[transition-state theory on optB88-vdW//r2SCAN+rVV10] clean Ru(0001), reaction SiMe2(nBu)(NMe2) → SiMe2(nBu)* + NMe2* (SiMe2(nBu)(NMe2) = butyl(dimethylamino)dimethylsilane), 1.01 nm² supercell, gas pressure 10 Pa (remark: r2SCAN+rVV10 missed its lab check on sticking probabilities; a lower path may exist; crowded by its periodic images; with estimated vibrations): log10 k_fwd (k_fwd in s⁻¹, adsorbed reactant) at 250 °C = 1.4